{"formula": "Ni₃Pt₃Ge₂Si₄", "sg": "Pmm2", "case": "Ga on the Si site (site 3 of 4), 1 of 16 replaced", "xc": "PET-OMat-S (machine-learned potential)", "ΔE_sub [eV]": -0.14}
{"formula": "Al₈La₃Sr", "sg": "P3m1", "case": "Ga on the Al site (site 1 of 4), 1 of 24 replaced", "xc": "SCAN+rVV10", "remark": "doubtful: it includes the strain energy of another functional's geometry", "ΔE_sub [eV]": -0.24}
{"formula": "Co₄Mn₃Si", "sg": "I4/mmm", "case": "Ge on the Si site, 1 of 4 replaced", "xc": "PBEsol", "ΔE_sub [eV]": 0.82}
{"formula": "Cu₄PdNb", "sg": "F4̄3m", "case": "Mn on the Nb site, 1 of 4 replaced", "xc": "SOGGA", "remark": "doubtful: it includes the strain energy of another functional's geometry", "ΔE_sub [eV]": 0.72}
{"formula": "La2AgSi3", "sg": "Fmmm", "case": "Y substituting for La (next to 4 Ag and 8 Si), 1 in 8", "xc": "HSE06", "ΔE_sub [eV]": 0.33}
{"formula": "S", "sg": "P32", "case": "Mg substituting for S (site 1 of 2), 1 in 27", "xc": "PBEsol+D3(BJ)", "remark": "doubtful: it includes the strain energy of another functional's geometry", "ΔE_sub [eV]": -1.10}
{"formula": "palmierite-type V₂Sr₃O₈", "case": "Nb on the Sr site (10-fold site), 1 of 6 replaced", "xc": "HSE06", "ΔE_sub [eV]": 5.82}
{"formula": "Zr₂Hf₂N₃", "sg": "P1̄", "case": "O on the N site (next to 2 Hf and 4 Zr), 1 of 12 replaced", "xc": "MACE-MPA-0 (machine-learned potential)", "ΔE_sub [eV]": -1.49}
{"formula": "GaBAs₂", "sg": "P3m1", "case": "Zn on the Ga site, 1 of 9 replaced", "xc": "PET-MAD-S 1.6 (machine-learned potential)", "ΔE_sub [eV]": 0.47}
{"formula": "AlTa₃B₈", "sg": "P6/mmm", "case": "Ti on the Ta site (site 1 of 2), 1 of 12 replaced", "xc": "HSE06", "remark": "doubtful: it includes the strain energy of another functional's geometry", "ΔE_sub [eV]": -1.63}
{"formula": "TaW3S5Se3", "sg": "Pm", "case": "Mo substituting for W (next to 2 S and 4 Se), 1 in 6", "xc": "SevenNet-l3i5 (machine-learned potential)", "remark": "doubtful: it includes the strain energy of another functional's geometry", "ΔE_sub [eV]": -0.35}
{"formula": "L12 AuCu3", "sg": "Pm-3m", "case": "Ti substituting for Au, 1 in 8", "xc": "r²SCAN", "remark": "doubtful", "ΔE_sub [eV]": 0.24}
{"formula": "CsKO2", "sg": "C2/c", "case": "Ca substituting for K, 1 in 8", "xc": "LDA", "remark": "doubtful: it includes the strain energy of another functional's geometry", "ΔE_sub [eV]": -0.29}
{"formula": "GaCoTi₂", "sg": "P4/mmm", "case": "Pd on the Co site, 1 of 8 replaced", "xc": "MACE-MPA-0 (machine-learned potential)", "ΔE_sub [eV]": 0.01}
{"formula": "Nd2Sn2O7", "sg": "Fd-3m", "case": "S substituting for O (next to 4 Nd), 1 in 28", "xc": "MACE-MPA-0+D3(BJ) (machine-learned potential)", "ΔE_sub [eV]": 5.43}
{"formula": "CaSr₄B₃N₆", "sg": "Im3̄m", "case": "P on the N site, 1 of 12 replaced", "xc": "r²SCAN+D4", "remark": "doubtful: it includes the strain energy of another functional's geometry", "ΔE_sub [eV]": 1.87}